Computed values

bare rutile SnO₂(110), ordered monolayer of the phosphonic acid C12H27O3P (R-PO(OH)2 → RPO3H* + H*, R = dodecyl, H* on a surface anion)
functional: rev-vdW-DF2
remark: this kind of calculation missed its lab check; sensitive to the slab's thickness; at one density or more, not every molecule is bonded to the surface; at one density or more, a proton has passed between the heads, so the equation gives their average form; at one density or more, protons moved, so the layer isn't quite the equation's product
surface coverage that minimizes the energy per molecule (out of 2.33, 3.11 and 4.66): 2.33 molecules/nm²

bare Al(111), ordered monolayer of the thiol C11H24S (R-SH → RS* + ½ H2, R = undecyl)
functional: r2SCAN+rVV10 on rev-vdW-DF2 geometries
remark: this kind of calculation missed its lab check
surface coverage that minimizes the energy per molecule (out of 3.63, 4.15 and 4.84): 3.63 molecules/nm²